According to r2SCAN, Ru2NiSnSi2 (P4/mmm) has a ρ_calc of 8.970 g cm⁻³, a mean distance to the closest neighbouring atom of 2.538 Å, a cell parameter a of 2.971 Å, a c lattice constant of 9.140 Å and an average Sn-site bond length (8 nearest neighbors) of 2.872 Å.
According to PBEsol, Ni4N3 (I4/mmm) has a ρ_calc of 7.755 g cm⁻³, a mean distance to the closest neighbouring atom of 1.950 Å, a cell parameter a of 3.902 Å, a c lattice constant of 7.785 Å and a mean distance between the Ni site and its first-shell neighbors of 1.967 Å.
In the lab, NiSe2 (pyrite, Pa-3) shows a density of 6.72 g/cm³ (powder, 298 K, pycnometry). At the r2SCAN+D3(BJ) level, NiSe2 (P-3m1, #164) shows a ρ_calc of 6.731 g cm⁻³, a mean distance to the closest neighbouring atom of 2.381 Å, a cell parameter a of 3.544 Å, a c lattice constant of 4.913 Å and an average Se-site bond length (3 nearest neighbors) of 2.381 Å.
At the PBEsol level, Ba3MoSe6 (C2/m, #12) shows a ρ_calc of 5.534 g cm⁻³, a mean distance to the closest neighbouring atom of 2.706 Å, a cell parameter a of 12.35 Å, a b of 6.644 Å, a c lattice constant of 8.329 Å and an angle between the a and c axes of the conventional cell of 120.5 °.